Calculated properties

| Compound | Space group | Case | Theory | Remark | Result |
|---|---|---|---|---|---|
| WC | P-6m2 | Rh substitutional on W (Rh_W) | optB86b-vdW on r2SCAN geometries | not checked against measurements | solution energy of Rh relative to bulk Rh and bulk W 2.18 eV |
| Ti2AlN | P63/mmc | Sb on Ti's site | optB86b-vdW on r2SCAN geometries | not checked against measurements | solution energy of Sb relative to bulk Sb and bulk Ti 4.07 eV |
| amorphous Ru₅₀Ti₅₀ with one added P atom | - | starting positions at the largest voids, after relaxation, mean over sites | PBEsol on r2SCAN geometries | not checked against measurements; a learned potential made the glass; the glass settled further at some sites | solution energy referenced to bulk P -2.22 eV; E_sol at the saddle point of the easiest hop, referenced to bulk P -1.27 eV |
| ZrSi₂ | Cmcm | In substitutional on Si (In_Si), most stable of the symmetry-inequivalent sites, chemical-potential limits from the pure elements or the onset of spontaneous vacancies, other compounds neglected | optB86b-vdW on r2SCAN geometries | not checked against measurements | defect formation energy of dissolved In, Zr-rich chemical potentials, bulk In reference -0.27 eV; defect formation energy of dissolved In, Si-rich chemical potentials, bulk In reference 0.74 eV |
| CoSi2 | Fm-3m | P trapped at a vacancy of Co, P next to 8 Si, including the vacancy's formation, P taken from P2 gas, removed Co referred to the pure element | PBEsol on rescaled r2SCAN geometries | not checked against measurements | E_sol (no ZPE) 0.44 eV; solution energy including r2SCAN zero-point energy 0.46 eV |
| ZrB₂ | P6/mmm | Nb substitutional on Zr (Nb_Zr), chemical potentials bounded by the elemental phases or spontaneous vacancy formation, competing compounds not considered | r2SCAN | not checked against measurements; may not be converged with the cell's size | defect formation energy of dissolved Nb, Zr-rich chemical potentials, bulk Nb reference 0.90 eV; defect formation energy of dissolved Nb, B-rich chemical potentials, bulk Nb reference -2.30 eV |
| amorphous InGaZnO₄ with one added Mn atom | - | +4 charge state, Fermi level at the middle of the gap, averaged over supercells using the most stable site in each | HSE06 on r2SCAN geometries | not checked against measurements; a learned potential made the glass | solution energy relative to a free manganese atom -6.39 eV |
| Ru2Al3 | I4/mmm | Na on Ru's site | RPBE on r2SCAN geometries | not checked against measurements | solution energy of Na relative to bulk Na and bulk Ru 3.42 eV |
| OsAl | Pm-3m | Ca substitutional on Al (Ca_Al), chemical potentials bounded by the elemental phases or spontaneous vacancy formation, competing compounds not considered | PBEsol on r2SCAN geometries | not checked against measurements | defect formation energy of dissolved Ca, Os-rich chemical potentials, bulk Ca reference 2.89 eV; defect formation energy of dissolved Ca, Al-rich chemical potentials, bulk Ca reference 3.59 eV |
| an extra Fe atom in organosilicate glass (SiCOH) with CH2 as a quarter of its bridges | - | charge +1, Fermi level at mid-gap, mean over cells' lowest sites | r2SCAN | not checked against measurements; the glass is a bond-switching model | solution energy referenced to bulk Fe 3.33 eV; solution energy relative to a free iron atom -1.29 eV |
| ZrC | Fm-3m | Na substitutional on Zr (Na_Zr), chemical potentials bounded by the elemental phases or spontaneous vacancy formation, competing compounds not considered | RPBE on r2SCAN geometries | not checked against measurements | defect formation energy of dissolved Na, Zr-rich chemical potentials, bulk Na reference 5.97 eV; defect formation energy of dissolved Na, C-rich chemical potentials, bulk Na reference 5.10 eV |
| IrO2 | P42/mnm | B trapped at a vacancy of O, B next to 3 O, host Ir displaced off the lattice sites, including the vacancy's formation, B taken from α-rhombohedral B, removed O referred to the pure element | r2SCAN+rVV10 on rescaled r2SCAN geometries | not checked against measurements | E_sol (no ZPE) 2.52 eV |
| TiC | Fm-3m | V_C–Cl complex, Cl with 6 Ti and 12 C neighbors, including C vacancy formation, chemical potentials from gaseous Cl₂ for Cl and the pure element for C | RPBE on rescaled r2SCAN geometries | not checked against measurements | E_sol (no ZPE) 0.91 eV; solution energy including r2SCAN zero-point energy 0.96 eV |
| NbSi₂ | P6₂22 | interstitial W (Wᵢ) | RPBE on r2SCAN geometries | not checked against measurements | solution energy of W relative to bulk W 4.97 eV |
| TiAl₃ | I4/mmm | Rh substitutional on Al (Rh_Al), most stable of the symmetry-inequivalent sites, chemical-potential limits from the pure elements or the onset of spontaneous vacancies, other compounds neglected | optB86b-vdW on r2SCAN geometries | not checked against measurements | defect formation energy of dissolved Rh, Ti-rich chemical potentials, bulk Rh reference -0.74 eV; defect formation energy of dissolved Rh, Al-rich chemical potentials, bulk Rh reference -0.20 eV |
| tantalum nitride | P-6m2 | Au dopant on a N site, chemical potentials bounded by the elemental phases or spontaneous vacancy formation, competing compounds not considered | optB86b-vdW on r2SCAN geometries | not checked against measurements; may not be converged with the cell's size | defect formation energy of dissolved Au, Ta-rich chemical potentials, bulk Au reference 9.14 eV; defect formation energy of dissolved Au, N-rich chemical potentials, bulk Au reference 11.81 eV |
| an extra Mo atom in amorphous La2Si2O7 | - | charge +2, Fermi level at mid-gap, mean over cells' lowest sites | DD-PBE0 on r2SCAN geometries | not checked against measurements; a learned potential made the glass | solution energy relative to a free molybdenum atom -4.19 eV |
| extra Co atom in borophosphosilicate glass with 3 B and 2 P per 14 Si | - | +1 charge state, Fermi level at the middle of the gap, averaged over supercells using the most stable site in each | DD-PBE0 on r2SCAN geometries | not checked against measurements; the glass is a bond-switching model | solution energy relative to a free cobalt atom -2.71 eV |
| amorphous Si₃N₄ with one added Fe atom | - | +1 charge state, Fermi level at the middle of the gap, averaged over supercells using the most stable site in each | DD-PBE0 on r2SCAN geometries | not checked against measurements; a learned potential made the glass; the guest binds to a flaw of the glass in some cells | solution energy relative to a free iron atom -2.54 eV |
| Mo₂C | Pbcn | Mg substitutional on Mo (Mg_Mo), chemical potentials bounded by the elemental phases or spontaneous vacancy formation, competing compounds not considered | optB86b-vdW on r2SCAN geometries | not checked against measurements | defect formation energy of dissolved Mg, Mo-rich chemical potentials, bulk Mg reference 0.75 eV; defect formation energy of dissolved Mg, C-rich chemical potentials, bulk Mg reference 0.47 eV |
| TiAlN₂ | I4₁/amd | Re substitutional on Al (Re_Al), atomically ordered alloy | optB86b-vdW on r2SCAN geometries | not checked against measurements | solution energy of Re relative to bulk Re and bulk Al 2.54 eV |
| VN | P-6m2 | Ir substitutional on N (Ir_N) | PBEsol on r2SCAN geometries | not checked against measurements; may not be converged with the cell's size | dissolution energy of Ir with bulk Ir and N₂ as reference states 10.32 eV |
| TiSi | Pnma | Ga substitutional on Ti (Ga_Ti), chemical potentials bounded by the elemental phases or spontaneous vacancy formation, competing compounds not considered | RPBE on r2SCAN geometries | not checked against measurements | defect formation energy of dissolved Ga, Ti-rich chemical potentials, bulk Ga reference 3.50 eV; defect formation energy of dissolved Ga, Si-rich chemical potentials, bulk Ga reference 2.02 eV |
| Ti₃SiC₂ | P6₃/mmc | Ta substitutional on Ti (Ta_Ti), most favorable crystallographically distinct site | PBEsol on r2SCAN geometries | not checked against measurements | solution energy of Ta relative to bulk Ta and bulk Ti 0.07 eV |
| interstitial Ni in amorphous SiBCN containing 8% H | - | +2 charge state, Fermi level at the middle of the gap, averaged over supercells using the most stable site in each | HSE06 on r2SCAN geometries | not checked against measurements; the glass is a bond-switching model; the guest binds to a flaw of the glass in some cells; an electronic state is unsure; the glass settled further in some cells; this method may prefer other sites | solution energy relative to a free nickel atom -2.98 eV |
| non-crystalline HfAl₂O₅ | - | one Ne atom, most favorable site in one cell, center to nearest glass atom 2.25 Å before insertion, shortest contact after insertion 2.41 Å for Ne–O | PBE0-D3(BJ) on r2SCAN+rVV10 geometries | not checked against measurements; a learned potential made the glass | solution energy E_sol (gas-phase reference, negative = bound) 0.67 eV |
| Nb₂N | P-31m | Zn substitutional on N (Zn_N), most favorable crystallographically distinct site | r2SCAN | not checked against measurements | dissolution energy of Zn with bulk Zn and N₂ as reference states 6.30 eV |
| NbN | P-6m2 | interstitial Ge (Geᵢ) | optB86b-vdW on r2SCAN geometries | not checked against measurements; it pushes an atom of N off its site | solution energy of Ge relative to bulk Ge 9.40 eV |
| Mo₂N | I4₁/amd | interstitial Fe (Feᵢ) | RPBE on r2SCAN geometries | not checked against measurements; the host's order may not be its lowest; the perfect host can distort, which makes this less sure | solution energy of Fe relative to bulk Fe 3.16 eV |
| IrSi | Pnma | In substitutional on Ir (In_Ir), chemical potentials bounded by the elemental phases or spontaneous vacancy formation, competing compounds not considered | PBEsol on r2SCAN geometries | not checked against measurements | defect formation energy of dissolved In, Ir-rich chemical potentials, bulk In reference 1.93 eV; defect formation energy of dissolved In, Si-rich chemical potentials, bulk In reference 0.47 eV |
| Rh | Fm-3m | substitutional K impurity (K_Rh) | optB86b-vdW on r2SCAN geometries | not checked against measurements | solution energy of K relative to bulk K 4.26 eV |
| amorphous W₃₉Si₂₃N₃₈ with one added Ga atom | - | starting positions at the largest voids, after relaxation, mean over sites | PBEsol on r2SCAN geometries | not checked against measurements; a learned potential made the glass; the glass settled further at some sites | solution energy referenced to bulk Ga -0.27 eV |